Calculated properties

r²SCAN predicts that the Σ17 (530)[001] symmetric tilt boundary in bcc molybdenum containing phosphorus impurities (interstitial, 1.15 solute atoms per nm²) has a minimum P-Mo internuclear distance of 2.30 Å, a Bader charge on the phosphorus solute of -1.23 e and an increase in normal expansion over the pure, solute-free grain boundary of 0.14 Å.